AlGa3As2Sb2 (R3m) | r²SCAN+SOC | formation energy -0.3 eV/atom
LaTaGe (P4/nmm) | optB86b-vdW | formation energy -0.5 eV/atom